Computed values

| formula | space group | theory | remark | net moment [μB/atom] |
|---|---|---|---|---|
| Fr2UNpO6 | Fm-3m | r²SCAN+U | - | 0.1 |
| CuGaSi2As4 | Pmn21 | DFT (r2SCAN) | - | 0.0 |
| Ca7FeTe8 | P3m1 | DFT (r2SCAN) | - | 0.0 |
| Li4MnO2F3 | C2/m | DFT (r2SCAN) | - | 0.0 |
| CoReO4 | Cmmm | DFT (r2SCAN) | - | 0.0 |
| NaSb3F10 | Cm | r²SCAN+D3 | - | 0.0 |
| KFe(CN)3 | R3m | DFT (r2SCAN) | - | 0.0 |
| MgZrNb2S6 | Cm | DFT (r2SCAN) | the magnetic order is undecided | 0.1 |
| BaBe2As2 | I4/mmm | DFT (PBE) | - | 0.0 |
| Ga2Si4O11 | P-1 | r²SCAN+rVV10 | - | 0.0 |
| NaV2HS2 | P4/mmm | r²SCAN+rVV10 | - | 0.0 |
| Na3AlF6 | R3 | DFT (r2SCAN) | - | 0.0 |